| Formula | Space group | Case | Theory | Remark | Anisotropic hyperfine constant b of ⁵³Cr (A∥ = a + 2b) [MHz] |
|---|---|---|---|---|---|
| indium gallium zinc oxide | No. 10 | substitutional Cr impurity at the Ga site, Ga and Zn ordered in rows, charge +1, spin 1, about Cs symmetry, nucleus: Cr with 5 O at 1.75 to 2.09 Å, part of the defect and with the most spin | r2SCAN on HSE06 geometries | transition-metal guests' couplings missed their lab check; the orbital term is left out, and may be large; in a test radical the isotropic part was over 25% off the all-electron value | -11.0 |
| 4H-carborundum | No. 186 | substitutional Cr impurity at the Si site, 4H polytype, charge +1, spin 1/2, on the hexagonal site of Si, about C1 symmetry, nucleus: Cr with 4 C at 1.89 to 1.90 Å, part of the defect and with the most spin | r2SCAN on HSE06 geometries | transition-metal guests' couplings missed their lab check; the orbital term is left out, and may be large; in a test radical the isotropic part was over 25% off the all-electron value | 17.7 |